DFT results

- surface reaction cyclo[CH2CH2CH2CH2CH2CH](ads) → cyclo[CH2CH2CH2CH2CHCH](ads) + H(ads) on Ir(111): harmonic transition-state theory on optB88-vdW//rev-vdW-DF2 (remark: the same calculation in rev-vdW-DF2 missed its lab check on barriers) log10 of the forward rate constant in s⁻¹ at 200 °C 6.9, log10 of the forward rate constant in s⁻¹ at 300 °C 8.0, log10 of the forward rate constant in s⁻¹ at 400 °C 8.9, log10 of the reverse rate coefficient in s⁻¹ per surface site at 300 °C, for unit coverages of the reacting species 6.9
- gas-phase reaction GeH(NMe2)3 → GeH(NMe2)2 + NMe2: a collision-limit estimate on ωB97M-V//PBE0-D3(BJ) (remark: not checked against measurements) log10 of the upper limit to the high-pressure-limit rate constant (s⁻¹) at 200 °C -13.0, log10 of the upper limit to the high-pressure-limit rate constant (s⁻¹) at 300 °C -7.1, log10 of the upper limit to the high-pressure-limit rate constant (s⁻¹) at 400 °C -3.0
- water-induced Ti–O bond scission in aqueous TiF3-OTi(OH)3 (a molecular model of TiO2), hydrolytic cleavage in neat water with 3 additional explicit waters: r2SCAN-D4/SMD//B3LYP-D4 (remark: this method missed its lab check; the metal has fewer neighbors than in many solids, so may react far more easily than its film; the metal may hold too few waters; ωB97M-V's barriers on metals are below measured ones; forms with a further bridge, which can be much lower, were left out) effective activation Gibbs energy at 25 °C (maximum rise above the lowest preceding minimum, reactants included) 54.9 kJ mol⁻¹, log10 of the Eyring rate constant per bond (s⁻¹) in pure water at 25 °C 3.2
- Ir monomer on Ta(110): transition-state theory on r2SCAN+rVV10 (remark: this method missed its lab check on barriers) single-path hopping rate in the most favorable direction at 25 °C 0.050 s⁻¹, single-path hopping rate in the most favorable direction at 100 °C 24 s⁻¹, single-path hopping rate in the most favorable direction at 250 °C 28000 s⁻¹, single-path hopping rate in the most favorable direction at 400 °C 1.4e+06 s⁻¹
- a vacancy of O at the 180° domain wall on (100) in polar orthorhombic (Pca21) Hf0.5Zr0.5O2, with the tetragonal pattern reversed and the polar layers in register, cations ordered in planes that alternate along c, charge +2, defect at (0.25, 0.25, 0.25) of the non-polar parent's cell, 4-fold O site, one defect per 51 Å² of wall, wall moving with oxygen crossing the cation plane: HSE06 on r2SCAN+rVV10 geometries (remark: not checked against measurements; the wall slides freely from some places; a well on the path isn't counted; uncorrected for its images' field, which can attract the wall) overall DW propagation barrier across the defect site (easier direction) 0.530 eV, overall DW propagation barrier across the defect site (harder direction) 0.582 eV
- OH-terminated α-Al2O3(0001) with 15.3 bridging OH nm⁻², band of the Si-Cl stretch of Cl bonded to Si (mixed with the motion of the slab's own bonds; one mode per cell) at the reacting site after the step O-H* + SiH2Cl2 → O-SiH2Cl* + HCl, 1.4 nm² supercell: r2SCAN+rVV10 (remark: such values missed their lab check in r2SCAN+rVV10; the product may have lower forms; less sure, as it couples to atoms that were held) wave number (harmonic) 489 cm^-1
- alpha-trisilicon tetranitride, substitutional Al impurity at the Si site, Wyckoff position 6c, coordinated by 4 N at an average distance of 1.73 Å: r2SCAN d_min(Al–N), q = 0 1.79 Å, Al dopant offset from the lattice site at q = 0 0.06 Å
- B2 ScAg [Pm-3m]: LAK (remark: not checked against measurements) combined area of the spin-up and spin-down Fermi surfaces 32.1 Å⁻², average carrier speed at the Fermi level 6.08 ×10⁵ m/s, g(E_F), electronic density of states per atom at the Fermi level 0.670 states/(eV atom)